| Formula | Space group | System | Method | Remark | Result |
|---|---|---|---|---|---|
| Nb2WMoS8 | P-6m2 | - | GFN1-xTB (tight binding) | doubtful: it relaxed to a cell whose proportions differ from the given one's by over 8% | density of states within about 0.4 eV of the Fermi level 0.484 states/eV per atom |
| Sn<sub>2</sub>GeSiO<sub>8</sub> | Imm2, #44 | -1.2% equibiaxial strain in (001) | rigid-ion Morse (force field) | - | volume 10 Å³/atom |